DFT results

formula, system, functional, remark, "E_B(Zr 3d5/2) (adsorbate-free surface E_vac = 0, calibrated to one experimental line) [eV]"
hydroxylated m-ZrO2(-111) slab with 4.5 bridge-bonded OH per nm² of surface, "surface Zr atom (bonded to 6 O, and to Cl of the adsorbate; 1.7 Å below the adsorbate-free surface's top heavy atom; one of 2 alike) beside intact adsorbed SiCl4, adsorbed at an areal density of 0.75/nm²", r²SCAN ΔSCF on r²SCAN+rVV10 geometries, "its lab check passed, but had no case like this; partly dissociated, with a bond stretched by over 18%; its calibration, in a metal, may not carry over; a bond of the surface opens; less sure for a transition metal in a compound", 186.29